Simulation summary

compound, space group, functional, remark, energy relative to the Pm-3n phase [meV atom⁻¹]
IrTi3, "Fm-3m, no. 225", LDA, not the ground state; doubtful: it includes the strain energy of another functional's geometry, 69.54